DFT results

crystal & case & method & shortest bond from adsorbate O to surface Ir [Å] & longest C-C bond length within the adsorbate [Å] & C-O bond length within the adsorbate [Å] \\
\hline
CH3CH(CH3)OH adsorbed on Ir(111) precovered with 2.9 PF3 per nm² & 1.03 nm² cell & rev-vdW-DF2 & 2.23 & 1.52 & 1.48 \\